DFT results

GeSiSb₂O in Cc, monoclinic (+2% [001] uniaxial strain, lateral dimensions fixed) was studied in GGA-PBEsol, where its ⟨dNN⟩ equals 2.082 Å, its smallest first-neighbour distance of oxygen equals 1.657 Å and its longest center-to-vertex distance in the O coordination polyhedron equals 1.865 Å.

CuVO₂S in P4/mmm, tetragonal (using the CdVO₂S cell parameters) was studied in GGA-PBE, where its ⟨dNN⟩ equals 2.161 Å and its mean bond length between the Cu site and its 4 nearest neighbours equals 2.637 Å.